When a W_Mo center in Al₅Mo (space group P6₃22) (1 in 6) is calculated with r2SCAN meta-GGA, the unit-cell edge length a is 4.872 Å, the c lattice constant is 8.832 Å, the average distance from the dopant site to its 12 nearest neighbors is 2.774 Å and the volumetric strain based on volume per atom is -0.029 %. We ran optB88-vdW on CdSe₂Te₃Zn₄(010) surface (space group Cm) (6.3 Å film) (remark: doubtful: it includes the strain energy of another functional's geometry) and found that its surface energy σ is 0.43 J/m2. When an Au_Ga center (site 2 of 3) in Al₃Ca₂Ga₄Zn (space group C222) (1 in 12) is calculated with r2SCAN meta-GGA, the unit-cell edge length a is 5.982 Å, the length of lattice vector b is 5.971 Å, the c lattice constant is 11.00 Å, the average distance from the dopant site to its 4 nearest neighbors is 2.559 Å and the volumetric strain based on volume per atom is -0.475 %. When CaGa₃Ir (space group I4mm) is calculated with HSE06 hybrid DFT, the near-Fermi-level density of states (DOS, window half-width ≈ 0.2 eV) is 0.405 states/eV per atom. We ran HISS on AgAl₃Cu₄(112̄0) surface (space group P3m1) (4.1 Å film) and found that its E_vac − E_F is 4.39 eV. When Ag₃GaPd₄(100) surface (space group I4/mmm) (8.3 Å film) is calculated with HSE06 hybrid DFT, the E_vac − E_F is 4.43 eV. When a (110) film of Mn₂NbTa₃ (about 9 Å thick ({110} on the underlying cubic axes), with Co for the outermost Mn) is calculated with r2SCAN meta-GGA, the E_vac − E_F is 4.39 eV. When the (100) surface of TiIrAu (space group C2/m) (4.4 Å film) is calculated with r2SCAN+SOC (remark: doubtful), the near-Fermi-level density of states (DOS, window half-width ≈ 0.2 eV) is 0.595 states/eV per atom. We ran revTPSS on La₂STe₂(110) surface (space group Cmc2₁) (8.7 Å film) and found that its electron affinity (EA) is 3.69 eV. We ran PBEsol0 on NbTaTe₈ (space group P422) and found that its calculated energy band gap is 0.00 eV. We ran HISS on the (001) surface of Fe4Pd4Ni (space group I4/mmm) (7.2 Å film) and found that its calculated energy band gap is 0.00 eV. We ran r2SCAN meta-GGA on Co₂Fe₃Pd(110) surface (space group P4/mmm) (5.8 Å film) and found that its surface energy σ is 2.28 J/m2. We ran r2SCAN meta-GGA on a neutral V_O center (3-fold site) in CaNi₂O₈P₂ (space group R3̄) (52-atom cell) and found that its calculated maximum bandgap in the neighbourhood of the Fermi energy is 2.342 eV and its calculated highest occupied to lowest unoccupied eigenvalue gap is 2.342 eV. We ran r2SCAN+rVV10 on a Se_Si center (site 1 of 2) in two-layer pseudowollastonite (CaO₃Si) (space group C2/c) (1 in 6) and found that its substitution energy is 8.54 eV. When CoGeNb(110) surface (space group F4̄3m) (6.0 Å film) is calculated with r2SCAN meta-GGA, the surface energy σ is 2.65 J/m2. When NbSn₂(100) surface (space group I4/mmm) (3.6 Å film) is calculated with HSEsol, the near-Fermi-level density of states (DOS, window half-width ≈ 0.2 eV) is 0.772 states/eV per atom.